First-principles data

compound  space group  theory  result
Sc5AuS8  #216  GGA-PBEsol  elastic constant C44 26.09 GPa; isotropic Poisson ratio (VRH) 0.385; speed of sound (longitudinal, polycrystalline) 5.398 km/s; transverse sound velocity v_t of the polycrystalline aggregate 2.333 km/s; Debye temperature from elastic constants 283.5 K
Zr2MoC  #187  SevenNet-0 (machine-learned potential)  elastic constant C44 14.40 GPa; isotropic Poisson ratio (VRH) 0.389; speed of sound (longitudinal, polycrystalline) 4.817 km/s; transverse sound velocity v_t of the polycrystalline aggregate 2.054 km/s; Debye temperature from elastic constants 269.3 K
MgHfZn  I4mm  PET-OMat-S (machine-learned potential)  elastic constant C44 59.43 GPa; isotropic Poisson ratio (VRH) 0.275; speed of sound (longitudinal, polycrystalline) 3.990 km/s; transverse sound velocity v_t of the polycrystalline aggregate 2.224 km/s; Debye temperature from elastic constants 275.0 K
TlAl3P4  #156  GFN1-xTB (tight binding)  elastic constant C44 24.63 GPa; isotropic Poisson ratio (VRH) 0.285; speed of sound (longitudinal, polycrystalline) 5.259 km/s; transverse sound velocity v_t of the polycrystalline aggregate 2.884 km/s; Debye temperature from elastic constants 333.6 K
Ta2WNb2C5  #156  PET-OMat-S (machine-learned potential)  elastic constant C44 90.51 GPa; isotropic Poisson ratio (VRH) 0.301; speed of sound (longitudinal, polycrystalline) 6.398 km/s; transverse sound velocity v_t of the polycrystalline aggregate 3.416 km/s; Debye temperature from elastic constants 504.2 K
CaPb4S5  #87  PET-OMat-S (machine-learned potential)  elastic constant C44 17.69 GPa; isotropic Poisson ratio (VRH) 0.274; speed of sound (longitudinal, polycrystalline) 3.746 km/s; transverse sound velocity v_t of the polycrystalline aggregate 2.089 km/s; Debye temperature from elastic constants 232.5 K
ScLiZnAl  #216  HSE06  elastic constant C44 66.40 GPa; isotropic Poisson ratio (VRH) 0.216; speed of sound (longitudinal, polycrystalline) 6.084 km/s; transverse sound velocity v_t of the polycrystalline aggregate 3.663 km/s; Debye temperature from elastic constants 476.2 K
chalcopyrite ZnGeSb2  #122  PET-OMAD-S+D3(BJ) (machine-learned potential)  elastic constant C44 33.32 GPa; isotropic Poisson ratio (VRH) 0.304; speed of sound (longitudinal, polycrystalline) 3.881 km/s; transverse sound velocity v_t of the polycrystalline aggregate 2.060 km/s; Debye temperature from elastic constants 228.3 K
BaGa3Mg  #107  PET-OMAD-S (machine-learned potential)  elastic constant C44 3.45 GPa; isotropic Poisson ratio (VRH) 0.390
Ca4ZnAl  #123  PET-OMat-S (machine-learned potential)  elastic constant C44 21.35 GPa; isotropic Poisson ratio (VRH) 0.206; speed of sound (longitudinal, polycrystalline) 4.620 km/s; transverse sound velocity v_t of the polycrystalline aggregate 2.810 km/s; Debye temperature from elastic constants 295.1 K
V2In  #139  PET-MAD-S 1.6 (machine-learned potential)  elastic constant C44 95.54 GPa; isotropic Poisson ratio (VRH) 0.303; speed of sound (longitudinal, polycrystalline) 5.481 km/s; transverse sound velocity v_t of the polycrystalline aggregate 2.915 km/s; Debye temperature from elastic constants 386.5 K
Hf2CSb  #194  MACE-MPA-0 (machine-learned potential)  elastic constant C44 105.8 GPa; isotropic Poisson ratio (VRH) 0.290; speed of sound (longitudinal, polycrystalline) 4.952 km/s; transverse sound velocity v_t of the polycrystalline aggregate 2.694 km/s; Debye temperature from elastic constants 345.7 K
RbTlGe2Cl6  #146  PET-OMAD-S (machine-learned potential)  elastic constant C44 7.47 GPa; isotropic Poisson ratio (VRH) 0.328; speed of sound (longitudinal, polycrystalline) 2.044 km/s; transverse sound velocity v_t of the polycrystalline aggregate 1.035 km/s; Debye temperature from elastic constants 112.8 K
TaB4  #194  SevenNet-l3i5 (machine-learned potential)  elastic constant C44 93.41 GPa; isotropic Poisson ratio (VRH) 0.289; speed of sound (longitudinal, polycrystalline) 7.447 km/s; transverse sound velocity v_t of the polycrystalline aggregate 4.054 km/s; Debye temperature from elastic constants 648.3 K
Sc2TiNbGe2  P-4m2  PET-OMat-S (machine-learned potential)  elastic constant C44 55.98 GPa; isotropic Poisson ratio (VRH) 0.299
NaLi2PBr6  R-3  PET-OMat-S (machine-learned potential)  elastic constant C44 8.09 GPa; isotropic Poisson ratio (VRH) 0.225; speed of sound (longitudinal, polycrystalline) 3.033 km/s; transverse sound velocity v_t of the polycrystalline aggregate 1.807 km/s; Debye temperature from elastic constants 197.7 K
MgNbCuNi  F-43m  GGA-PBEsol  elastic constant C44 80.86 GPa; orientationally averaged unscreened plasma frequency 2.349 eV; ⟨ρλ⟩ (orientational average) 26.49 10⁻¹⁶ Ω m²; isotropic Poisson ratio (VRH) 0.323; speed of sound (longitudinal, polycrystalline) 5.679 km/s; transverse sound velocity v_t of the polycrystalline aggregate 2.906 km/s
Li2TlAsBr6  #148  PET-OMat-S (machine-learned potential)  elastic constant C44 4.99 GPa; isotropic Poisson ratio (VRH) 0.280; speed of sound (longitudinal, polycrystalline) 2.402 km/s; transverse sound velocity v_t of the polycrystalline aggregate 1.327 km/s; Debye temperature from elastic constants 138.6 K
In4Ga3AlSb8  P-4m2  GGA-PBEsol  elastic constant C44 30.58 GPa; isotropic Poisson ratio (VRH) 0.282; H_V (empirical estimate) 3.571 GPa; speed of sound (longitudinal, polycrystalline) 3.772 km/s; transverse sound velocity v_t of the polycrystalline aggregate 2.077 km/s; Debye temperature from elastic constants 218.0 K
BaV2PdO8  #147  SevenNet-l3i5 (machine-learned potential)  elastic constant C44 28.42 GPa; isotropic Poisson ratio (VRH) 0.190; speed of sound (longitudinal, polycrystalline) 3.758 km/s; transverse sound velocity v_t of the polycrystalline aggregate 2.324 km/s; Debye temperature from elastic constants 306.7 K
RuNi3Ge2  #99  PET-OMat-S (machine-learned potential)  elastic constant C44 46.04 GPa; isotropic Poisson ratio (VRH) 0.425
CuInBi  #186  PET-OMat-S (machine-learned potential)  elastic constant C44 17.21 GPa; isotropic Poisson ratio (VRH) 0.373; speed of sound (longitudinal, polycrystalline) 2.843 km/s; transverse sound velocity v_t of the polycrystalline aggregate 1.278 km/s; Debye temperature from elastic constants 147.3 K
Cd4SSe2Te  R3m  PET-OMAD-S (machine-learned potential)  elastic constant C44 34.12 GPa; isotropic Poisson ratio (VRH) 0.317; speed of sound (longitudinal, polycrystalline) 3.804 km/s; transverse sound velocity v_t of the polycrystalline aggregate 1.970 km/s; Debye temperature from elastic constants 231.7 K
KLiTlSb  #160  PET-OMat-S (machine-learned potential)  elastic constant C44 5.50 GPa; isotropic Poisson ratio (VRH) 0.264; speed of sound (longitudinal, polycrystalline) 2.314 km/s; transverse sound velocity v_t of the polycrystalline aggregate 1.311 km/s; Debye temperature from elastic constants 134.5 K